{"formula": "MoSi₂(10-11) surface reaction SiBr₃N(CH₃)₂* → SiBr₂N(CH₃)₂* + Br* (hexagonal crystal structure, Si-terminated slab)", "xc": "RPBE//rev-vdW-DF2", "remark": "not checked against measurements; the surface itself rearranges", "ΔE_r (each adsorbed species calculated separately) [eV]": -0.60}
{"formula": "reduced-density amorphous InGaZnO₄ (ρ = 4.75 g cm⁻³)", "case": "In atom (neighbours O at 2.09, 2.16, 2.18, 2.22, 2.24 and 2.35 Å; nearest metal Zn at 3.05 Å; 4.38 Å from the defect) at an O vacancy (charge +1; the missing O was bonded to 3 In; nearest metals In at 2.0 Å, In at 2.3 Å, In at 2.4 Å, Ga at 3.3 Å and Ga at 3.7 Å)", "xc": "DFT-r2SCAN", "remark": "not checked against measurements; a learned potential made the glass; this method's Ga and In couplings were 30 to 70% too small in two measured radicals; the isotropic part lacks core polarization; this form is never the stable one in HSE06", "isotropic hyperfine parameter a for In-115 [MHz]": 37.0, "A_min(¹¹⁵In) (hyperfine principal value of smallest magnitude) [MHz]": 36.2, "intermediate-magnitude principal value of the ¹¹⁵In hyperfine tensor [MHz]": 36.9, "¹¹⁵In HFCC (largest-magnitude principal component) [MHz]": 37.8}
{"formula": "isolated slab with 2 metal-atom layers built from bulk P21/c ZrO₂ in the (001) orientation", "case": "H₂O uptake: 2 per 27 Å² per face", "xc": "r2SCAN+rVV10", "remark": "not checked against measurements", "average bond length of 2-fold coordinated surface O [Å]": 2.04, "average Bader charge of 2-fold coordinated surface O [e]": -1.28, "average bond length of 3-fold coordinated surface O [Å]": 2.12, "average Bader charge of 3-fold coordinated surface O [e]": -1.31, "average bond length of 4-fold coordinated surface O [Å]": 2.20, "average Bader charge of 4-fold coordinated surface O [e]": -1.35}
{"formula": "Ru(CH3NC(CH3)NCH2)(Me-amd) adsorbed on Ru(10-11)", "case": "Me-amd: N,N'-dimethylacetamidinate", "xc": "rev-vdW-DF2", "net charge of the adsorbed species by Bader analysis [e]": -0.91, "work function shift on adsorption at 1 adsorbate per 1.59 nm² [eV]": -1.28, "highest-frequency harmonic mode of the adsorbate [cm⁻¹]": 3039}
{"formula": "BPSG dielectric containing three boron and two phosphorus atoms per 14 silicon atoms (represented by Si₂₈B₆P₄O₇₅)", "case": "one CO molecule", "xc": "r2SCAN on r2SCAN+rVV10 geometries", "remark": "not checked against measurements; the glass is a bond-switching model", "solution energy at the most stable site (relative to the free gas, negative if bound, median of 5 cells) [eV]": -0.05}
{"formula": "amorphous SiO2 with 4.1 OH per nm²", "case": "reaction [C2H3O2]* + MoOCl4 → Cl* + [C2H3O2]MoOCl3 at a full inhibitor layer of acetic acid (bound by AcOH + OH* → C2H3O2* + H2O; 3.4 per nm²), less one molecule per cell,, 1.45 nm² cell", "xc": "optB88-vdW//r2SCAN+rVV10", "remark": "not checked against measurements; from a constrained structure, not a true saddle; one patch of a glass that a learned potential made; the slab has a lower form", "E_TS relative to the separated reactants [eV]": 0.76, "E_TS − E_IS, with the adsorbed state as initial state (IS) [eV]": 1.77}
{"formula": "diffusion of the interstitial O along the coincidence interface of Al3Sc(111) with Ti-terminated TiN(111)", "case": "domain-matched at 1:4 surface unit cells, 0° twist, TiN carrying strains of -3.4% and -3.4%", "xc": "DFT-PBEsol", "remark": "the same calculation in r2SCAN missed its lab check; an idealized interface", "barrier height for diffusive migration along [10-1] [eV]": 0.88, "barrier height for diffusive migration along [-12-1] [eV]": 0.88, "migration barrier along the easiest direction, referenced to bulk [eV]": 0.46, "migration barrier in the easiest direction minus the bulk's, plus the segregation energy [eV]": -0.15}
{"formula": "gas-phase dissociative ionization e⁻ + iBu → C3H6 + CH3⁺ + 2 e⁻", "case": "parent molecule: isobutyl radical", "xc": "CCSD(T)//ωB97X-D3(BJ)", "remark": "not checked against measurements", "thermochemical threshold at 0 K [eV]": 10.70}
{"formula": "NH₃⁺ + CoCl₂ + 2e⁻ fragmentation channel of gas-phase CoCl₂(NH₃) under electron impact", "xc": "B2GP-PLYP-D3(BJ)//ωB97X-D3(BJ)", "remark": "not checked against measurements", "thermochemical threshold at 0 K [eV]": 11.15}
{"formula": "thermal ALD of Mo on Mo(110) from MoO2(acac)2, then AlH3(N(CH3)3)", "case": "doses: 10 Pa for 2 s then 100 Pa for 10 s, with 5 s purges, acac: acetylacetonate", "xc": "a mean-field microkinetic model on r2SCAN+rVV10//rev-vdW-DF2 (worse than guessing on published processes)", "remark": "this model missed its lab check; the model has no sink for the precursor's carbon, so any that stays limits growth; saturation is unsure, as dense layers rebuild the surface; the cycles deposit an excess of the co-reactant's metal, with solid Al2O3 favoured; the co-reactant alone keeps depositing its own metal", "net Mo GPC at 100 °C [atoms/nm²]": 0.00, "net Mo GPC at 200 °C [atoms/nm²]": 0.0062, "net Mo GPC at 300 °C [atoms/nm²]": 0.00, "net Mo GPC at 400 °C [atoms/nm²]": 0.0072}
{"formula": "the reaction Rh(MeCp)(chd)(g) + 9/4 (CH3)3CNH2(g) → Rh(s) + 75/8 C2H4(g) + 9/4 HCN(g)", "case": "chd: 1,3-cyclohexadiene", "xc": "ωB97M(2) with measured sublimation enthalpies", "remark": "the same calculation in ωB97M-V missed its lab check", "298 K reaction enthalpy [eV]": 9.61}
{"formula": "fluorinated wurtzite ZnO(10-10) with 11.9 F/nm²", "case": "reaction ZnI* + F* → Zn vacancy + ZnFI(g) at a top Zn atom (originally bonded to 4 F and 1 O), 1.34 nm² supercell", "xc": "ωB97M-V//r2SCAN+rVV10", "remark": "not checked against measurements; the surface is metastable, as it has a lower form", "etch product desorption energy [eV]": 2.58}
{"formula": "diamond cubic Si", "sg": "Fd-3m, cubic", "case": "Fᵢ-N_Si associate, charge 0, C1 but nearly Cs symmetry, local vibrational mode: the highest of 3, mainly a stretch of Si-F", "xc": "RPBE at r2SCAN's lattice", "harmonic frequency calculated in the 64-atom host supercell with one k-point [cm⁻¹]": 797}
{"formula": "gas-phase reaction AlH2(vinyl) → AlH + C2H4", "xc": "CCSD(T)//ωB97M-V", "remark": "not checked against measurements", "ΔH‡ (298 K), one step [kJ mol⁻¹]": 278.0}
{"formula": "Si(OEt)4 adsorbed on fluorinated monoclinic HfO2(001), with 7.6 bridging F per nm²", "case": "0.95 intact molecules per nm²", "xc": "HSE06-D3//r2SCAN+rVV10", "remark": "not checked against measurements; one of several forms of this termination; the surface is metastable, as it has a lower form; at best metastable, as a reacted form is lower in r2SCAN+rVV10", "E_ads (negative for stable adsorption) [eV]": -2.08}
{"formula": "amorphous mixed oxide of indium, gallium and zinc in the atomic proportions 3:2:1", "case": "O atom (bonded to 2 In and 1 Ga; 2.96 Å from the defect) at an O vacancy (charge 0; the missing O was bonded to 3 In and 1 Ga; nearest metals Ga at 1.4 Å, In at 1.8 Å, In at 2.3 Å, In at 2.9 Å and Ga at 3.7 Å)", "xc": "HSE06 on r2SCAN geometries", "remark": "such values missed their lab check; a learned potential made the glass; the structure isn't a minimum in HSE06", "C_Q (e²qQ/h) of ¹⁷O [MHz]": 5.89}
{"formula": "elementary step cyclo[CH₂CH₂CH₂CH₂CH₂]_ads → cyclo[CH₂CH₂CH₂CH₂CH]_ads + H_ads at the Si-terminated TaSi₂(10-12) surface", "xc": "r2SCAN+rVV10//rev-vdW-DF2", "remark": "the same calculation in rev-vdW-DF2 missed its lab check; the barrier may be too low, as DFT didn't follow the whole path", "E_TS − E_IS, with the adsorbed reactant as initial state [eV]": 1.22, "TS energy vs. gas-phase reactant [eV]": 0.79}
{"formula": "an isolated pair of neutral Tc and I atoms", "case": "lowest electronic state found, the interaction energy over the bare nuclei's repulsion", "xc": "scalar-relativistic r2SCAN", "remark": "not checked against measurements", "φ(r = 0.35 Å)": 0.0929, "φ(r = 0.4 Å)": 0.0731, "φ(r = 0.45 Å)": 0.0593, "φ(r = 0.5 Å)": 0.0491, "φ(r = 0.6 Å)": 0.0337, "φ(r = 0.7 Å)": 0.0227}
{"formula": "TiAl₃", "sg": "I4/mmm, tetragonal", "case": "migration of the Cl interstitial, (001) in-plane, fastest direction overall, Cl₂ gas at 1 bar, extrapolated from infinite dilution assuming no compound forms", "xc": "RPBE + harmonic transition-state theory on rescaled r2SCAN geometries and vibrations", "remark": "not checked against measurements", "log₁₀[Φ/(atoms m⁻¹ s⁻¹)] at 100 °C": -37.7, "log₁₀[Φ/(atoms m⁻¹ s⁻¹)] at 400 °C": -13.0, "log₁₀[Φ/(atoms m⁻¹ s⁻¹)] at 800 °C": -1.6}
{"formula": "one Ni atom on free-standing graphene with a single C vacancy, at 6% biaxial tension", "case": "at the transition state for passing through", "xc": "r2SCAN+rVV10", "remark": "the saddle is unconfirmed", "d_⊥ from the sheet mid-plane [Å]": 0.00, "QTAIM charge of Ni [e]": 0.61, "Hirshfeld-partitioned spin magnetization on Ni [Bohr magnetons]": 0.52, "spin moment of the whole cell (N↑ − N↓) [Bohr magnetons]": 2, "shortest Ni-C distance [Å]": 1.78, "structural deformation energy of the sheet [eV]": 0.18}
{"formula": "amorphous mixed oxide of indium, gallium and zinc in the atomic proportions 2:1:1", "case": "In atom (bonded to 6 O at 2.11 to 2.43 Å), melt-quench model no. 7, without defects", "xc": "LAK on r2SCAN geometries", "remark": "such values missed their lab check, which had only other elements; a learned potential made the glass", "¹¹⁵In quadrupolar coupling constant C_Q [MHz]": -137}
{"formula": "clean Si(001)-2×1, strained by +1.5% in its plane", "case": "neutral C atom on Si's site, 2.44 nm² cell", "xc": "r2SCAN+rVV10", "remark": "its k-points omit Γ, so the gap may be too wide", "highest occupied level of the slab (with C in the fourth atomic layer (between the dimer rows), relative to vacuum) [eV]": -5.25, "lowest unoccupied level of the slab (with C in the fourth atomic layer (between the dimer rows), relative to vacuum) [eV]": -4.88, "highest occupied level of the slab (with C in the fourth atomic layer (under a dimer row), relative to vacuum) [eV]": -5.22, "lowest unoccupied level of the slab (with C in the fourth atomic layer (under a dimer row), relative to vacuum) [eV]": -4.86}
{"formula": "amorphous In-Zn oxide (In:Zn = 1:5)", "xc": "DD-RSH-CAM (Thomas-Fermi range)", "remark": "a learned potential made the glass; this method's gaps are too wide, to judge by measurements; larger cells give narrower gaps", "calculated gap measured between the tail states [eV]": 3.61}
{"formula": "amorphous Ga-Zn oxide (Ga:Zn = 5:1)", "case": "Zn atom (bonded to 5 O; 3.57 Å from the defect) at interstitial H (charge -1; as H on metal; nearest metals Ga at 1.6 Å, Ga at 2.5 Å, Ga at 2.8 Å, Ga at 3.0 Å and Ga at 3.3 Å)", "xc": "DFT-r2SCAN", "remark": "not checked against measurements; a learned potential made the glass; usually not the lowest form at this charge; without the cell's charged background, about 0.2 eV higher per unit of positive charge; with the core hole its sign may differ", "initial-state Zn 1s core-level binding energy shift relative to the Zn average in the defect-free film [eV]": -0.69, "defect-induced initial-state shift in the Zn 1s binding energy of the same atom [eV]": -0.64}
{"formula": "the gas-phase reaction RuCp2 + SiH(NH2)3 → RuHCp + Si(NH2)3(cyclo[CHCHCHCHCH])", "case": "second reactant: a molecular model of a hydride on nitride; surface modeled: silicon nitride", "xc": "transition-state theory with Eckart tunneling on ωB97M-V//ωB97X-D3(BJ)", "remark": "not checked against measurements; in ωB97M-V at 300 °C it's limited by the products' separation, so only an upper bound; another of the model's groups binds in the highest saddle, which may lie too low", "log10 of the per-collision reaction probability at 100 °C in the high-pressure limit": -44.4, "log10 of the per-collision reaction probability at 200 °C in the high-pressure limit": -34.5, "log10 of the per-collision reaction probability at 300 °C in the high-pressure limit": -28.0, "log10 of the per-collision reaction probability at 400 °C in the high-pressure limit": -23.5}
{"formula": "electron-attachment-induced fragmentation of vapor-phase TaClBr₂ into TaBr₂⁻ and neutral Cl", "xc": "PBE0-D3(BJ)//ωB97X-D3(BJ)", "remark": "not checked against measurements; a ground state's spin is unsure", "thermochemical threshold at 0 K [eV]": 3.21}
{"formula": "gaseous IrMe3", "case": "name: trimethyliridium", "xc": "ωB97M-V//ωB97X-D3(BJ)", "weight of Ir-centered 5d orbitals in the vertical-ionization hole orbital [%]": 83, "weight of Ir-centered 6s orbitals in the vertical-ionization hole orbital [%]": 10, "root-mean-square radius of the orbital emptied on vertical ionisation [Å]": 1.3}
{"formula": "amorphous Si3N4 with 4.3 NH2 and 4.3 NH per nm²", "case": "bis(cyclopentadienyl)ruthenium adsorbed on a full inhibitor layer of acetic acid (bound by AcOH + NH2* → C2H3O2* + NH3; 4.3 per nm²), 1.16 nm² cell", "xc": "transition-state theory on r2SCAN+rVV10", "remark": "not checked against measurements; one patch of a glass that a learned potential made; the slab has a lower form; with estimated vibrations", "E_a(molecular desorption, 250 °C) in the Arrhenius rate law [eV]": 0.65, "log10 A (s⁻¹), molecular desorption, 250 °C": 16.3, "log10 of the molecular desorption rate constant in s⁻¹ at 150 °C": 8.5, "log10 of the molecular desorption rate constant in s⁻¹ at 250 °C": 10.0, "log10 of the molecular desorption rate constant in s⁻¹ at 350 °C": 11.0}
{"formula": "Cu₂O(100) model of the Cu native oxide, with 5.6 bridging OH sites per nm²", "case": "bis(cyclopentadienyl)dimethylhafnium adsorbed, surface cell area 1.43 nm²", "xc": "r2SCAN+rVV10", "minimum Hf(molecule)–H(surface) distance [Å]": 2.99, "net molecular charge in the adsorbed state (Bader partitioning) [e]": -0.01}
{"formula": "one Nb atom on a free-standing GaS monolayer missing one S atom from its upper face", "case": "relaxed adsorption geometry, approach from above", "xc": "r2SCAN+rVV10", "remark": "the atom pulls one of the sheet's from its place", "QTAIM charge of Nb [e]": 0.93, "Hirshfeld-partitioned spin magnetization on Nb [Bohr magnetons]": 0.92, "spin moment of the whole cell (N↑ − N↓) [Bohr magnetons]": 1, "shortest Nb-Ga distance [Å]": 2.53, "shortest Nb-S distance [Å]": 2.57}
{"formula": "Cr–Cr pair (neutral atoms, isolated)", "case": "ΔE = E_pair − ΣE_atom, lowest electronic state identified", "xc": "scalar-relativistic ωB97M-V", "remark": "not checked against measurements", "interaction energy at a separation of 0.5 Å [eV]": 1048.7, "interaction energy at a separation of 0.6 Å [eV]": 527.0, "interaction energy at a separation of 0.7 Å [eV]": 275.0, "interaction energy at a separation of 0.8 Å [eV]": 150.2, "interaction energy at a separation of 0.9 Å [eV]": 84.61, "interaction energy at a separation of 1 Å [eV]": 47.61}
{"formula": "isolated system of one neutral boron atom and one neutral platinum atom", "case": "ΔE = E_pair − ΣE_atom, lowest electronic state identified", "xc": "scalar-relativistic r2SCAN", "remark": "not checked against measurements; lacks spin-orbit coupling, which matters here", "interaction energy at a separation of 1.4 Å [eV]": -2.137, "interaction energy at a separation of 1.5 Å [eV]": -4.360}